Simulation summary

A platinum substitutional on aluminum in alpha-alumina (R-3c) (charge +2, spin 1/2, about C1 symmetry, nucleus: O with 3 Al at 1.92 to 2.11 Å and 1 Pt at 1.95 Å, 1.95 Å from the atom with the most spin) was studied in DD-PBE0 on HSE06 geometries, where its isotropic ¹⁷O hyperfine coupling a equals -2.49 MHz, its axial ¹⁷O hyperfine coupling b (A∥ = a + 2b) equals -8.20 MHz, its quadrupole coupling eQVzz/h of ¹⁷O equals -6.23 MHz and its net spin on the atom (in its Voronoi cell) equals 0.035 electrons.

A complex of hydrogen in an interstitial position and a lanthanum substitutional on hafnium in HfO<sub>2</sub> (hafnium oxide) (Pca2<sub>1</sub>) (charge +1, spin 1/2, about C1 symmetry, nucleus: O with 3 Hf at 2.03 to 2.15 Å, 4.54 Å from the atom with the most spin) was studied in r2SCAN on HSE06 geometries (remark: a lower, rearranged state exists; the electron may be partly the host's own; in a test radical the isotropic part was over 25% off the all-electron value), where its isotropic ¹⁷O hyperfine coupling a equals -4.94 MHz and its axial ¹⁷O hyperfine coupling b (A∥ = a + 2b) equals -5.33 MHz.